DFT results

| formula | space group | theory | remark | enthalpy of formation [eV per atom] |
|---|---|---|---|---|
| MoGe | No. 62 | BLYP | doubtful: it includes the strain energy of another functional's geometry | 0.16 |
| CrFePt2 | No. 12 | PBEsol | - | -0.17 |
| Ru2NiSn3 | Cmmm | vdW-DF-cx | - | -0.05 |
| ScAgP2Se6 | No. 163 | r2SCAN+D3(BJ) | - | -0.63 |
| ordered Mg0.2Hg0.8Se0.4Te0.6 | No. 12 | SevenNet-0 (machine-learned potential) | - | -0.23 |
| RhZn2Ga | No. 11 | PET-MAD-S 1.6 (machine-learned potential) | - | -0.41 |
| Mg4GaPb | No. 74 | MACE-MPA-0 (machine-learned potential) | - | -0.07 |
| Cd3CaO4 | No. 65 | HSE06 | doubtful: it includes the strain energy of another functional's geometry | -1.56 |
| Ba2BiPO6 | No. 225 | MACE-MPA-0 (machine-learned potential) | - | -2.21 |
| CdMnSe2 | No. 160 | SevenNet-0+D3(BJ) (machine-learned potential) | not the ground state | -0.48 |
| ordered TiSi0.75Ge0.25 | No. 10 | WC | - | -0.58 |
| chalcopyrite CuAlS2 | I-42d | vdW-DF3-opt1 | - | -0.95 |
| Th4N2Sb2SO | C222 | LAK | - | -1.98 |
| GeSb2S4 | No. 119 | PET-OMAD-S (machine-learned potential) | - | -0.20 |
| ordered Hg0.5Zn0.5Te | No. 156 | PBEsol | - | -0.24 |
| RbCoO6Br | No. 149 | r2SCAN | - | -0.51 |